Simulation summary

amorphous In-Ga-Zn-O (In:Ga:Zn = 5:1:3), In atom (neighbours O at 2.12, 2.12, 2.16, 2.19, 2.33 and 2.46 Å; nearest metal Zn at 3.23 Å; 3.67 Å from the defect) at interstitial H (charge +1; as a hydroxyl; nearest metals Ga at 2.3 Å, In at 2.5 Å, Ga at 2.8 Å, In at 2.9 Å and Zn at 3.0 Å) | LAK on r2SCAN geometries (remark: such values missed their lab check, which had only other elements; a learned potential made the glass; includes a lasting rearrangement of the glass) | quadrupole coupling C_Q of ¹¹⁵In 218 MHz | field-gradient asymmetry η 0.74
amorphous In-Ga oxide (In:Ga = 1:2), In atom (neighbours O at 2.10, 2.19, 2.20, 2.26 and 2.30 Å; H at 1.80 Å; nearest metal Ga at 3.03 Å; 1.8 Å from the defect) at an O vacancy with one H 2.3 Å away (charge -1; as H on metal; the missing O was bonded to 1 In and 3 Ga; the metals nearest to the vacant site are Ga at 1.6 Å, Ga at 1.7 Å, Ga at 2.3 Å, In at 2.7 Å and Ga at 3.3 Å) | r2SCAN meta-GGA (remark: such values missed their lab check, which had only other elements; a learned potential made the glass; metals trap two of the electrons, and in HSE06 such forms are almost never as stable as charge +1) | quadrupole coupling C_Q of ¹¹⁵In -250 MHz | field-gradient asymmetry η 0.75